Simulation summary

With DFT-HSE06, we obtain for a neutral Zn vacancy in Cd3ZnS2Se2 (P1) (32-atom cell) (remark: doubtful) a total magnetization of the cell of 1.985 Bohr magnetons.